r²SCAN on r²SCAN+rVV10 geometries gives a surface Ru atom (bonded to 2 H and 9 Ru; 1.2 Å below the adsorbate-free surface's top heavy atom) beside the adsorbed product of the step H2 → H* + H* (H2 dissociates at a bond to H) on Ru(0001) with one hcp-bound O atom per four top-layer Ru atoms (2×2 periodicity) (coverage = 0.99/nm2) (remark: the product may have lower forms) a Bader charge of Ru (ground state) of 0.10 e and a Bader charge of Ru (with the core hole, counting its charge) of -0.22 e.